Computed values

| Formula | Symmetry | Functional | Result |
|---|---|---|---|
| Hg3Se2Br2 | C2/m | r2SCAN+rVV10 shifted to the HSE06 gap | calculated blueshift of the absorption onset from the bandgap 0.48 eV; energy at which direct absorption first reaches 10 per micrometre 3.41 eV; α_direct at λ = 589 nm 0.00 per μm; theoretical maximum power conversion efficiency of a 0.5 μm thick solar cell from direct absorption 5.8 % |
| Pt8PdRu2 | C2/m | r2SCAN | d_NN(Ru–Pt) 2.66 Å; Pt–Pt nearest-neighbor distance 2.70 Å; d_NN(Pd–Pt) 2.77 Å |
| UGeMoO6 | P4_2nm | r2SCAN+U shifted to the HSE06 gap | calculated blueshift of the absorption onset from the bandgap 0.49 eV; energy at which direct absorption first reaches 10 per micrometre 2.79 eV; α_direct at λ = 589 nm 0.00 per μm; theoretical maximum power conversion efficiency of a 0.5 μm thick solar cell from direct absorption 11.2 % |
| Ga3ZnMn4 | Pmmm | r2SCAN | orbital-resolved DOS at E_F for Mn 3d (eV⁻¹ per Mn atom) 0.68; orbital-resolved DOS at E_F for Zn 3d (eV⁻¹ per Zn atom) 0.020; orbital-resolved DOS at E_F for Ga 4s (eV⁻¹ per Ga atom) 0.020; orbital-resolved DOS at E_F for Ga 4p (eV⁻¹ per Ga atom) 0.31 |
| InPd5Sc6 | Immm | r2SCAN | orbital-resolved DOS at E_F for Sc 3d (eV⁻¹ per Sc atom) 0.71; orbital-resolved DOS at E_F for Pd 4d (eV⁻¹ per Pd atom) 0.20; orbital-resolved DOS at E_F for In 5s (eV⁻¹ per In atom) 0.047; orbital-resolved DOS at E_F for In 5p (eV⁻¹ per In atom) 0.47 |
| Ga4IrSr | Cmcm | r2SCAN | DOS(E_F) (with SOC) 0.38 per eV per atom |
| C15H17AuBrN5 | P-1 | r2SCAN+rVV10 | splitting of the top two valence bands 0.02 eV |
| FeAg2F5 | Immm | r2SCAN+U | 11 component of the elastic stiffness tensor in Voigt notation 194 GPa; 12 component of the elastic stiffness tensor in Voigt notation 70.4 GPa; 13 component of the elastic stiffness tensor in Voigt notation 37.2 GPa; 22 component of the elastic stiffness tensor in Voigt notation 106 GPa; 23 component of the elastic stiffness tensor in Voigt notation 31.3 GPa; 33 component of the elastic stiffness tensor in Voigt notation 77.8 GPa |
| La2RhPd2 | Amm2 | r2SCAN | bare intraband plasma frequency ħω_p 3.74 eV; smallest principal Drude plasma energy ħω_p 3.28 eV; lowest plasmon excitation energy 10.96 eV; solar-weighted absorptance of an optically thick sample 47 %; daylight transmittance of a 10 nm film 26 %; bandwidth of hyperbolic dispersion 0.00 eV |
| Sc4Hf | Cmmm | r2SCAN | SOC-corrected cohesive energy 4.30 eV per atom |
| pentacene | P2_1 | r2SCAN+rVV10 shifted to the HSE06 gap | energy at which direct absorption first reaches 1 per micrometre 3.02 eV; calculated blueshift of the absorption onset from the bandgap 0.05 eV; energy at which direct absorption first reaches 10 per micrometre 3.19 eV; α_direct at λ = 589 nm 0.00 per μm; theoretical maximum power conversion efficiency of a 0.5 μm thick solar cell from direct absorption 4.4 % |
| Ag4In5Ga2 | P-1 | r2SCAN | 44 component of the elastic stiffness tensor in Voigt notation 12.8 GPa; 55 component of the elastic stiffness tensor in Voigt notation 6.2 GPa; 66 component of the elastic stiffness tensor in Voigt notation 12.6 GPa; 14 component of the elastic stiffness tensor in Voigt notation -3.7 GPa; 15 component of the elastic stiffness tensor in Voigt notation -1.4 GPa; 16 component of the elastic stiffness tensor in Voigt notation 0.0 GPa |